Calculated properties

ordered TiIrSi0.5Ge0.5 (space group P-6m2)
functional: N12-SX
N(E) within ~0.4 eV of E_F: 0.484 states/eV per atom

As2PY3 (space group I4/mmm)
functional: TPSS
N(E) within ~0.4 eV of E_F: 0.115 states/eV per atom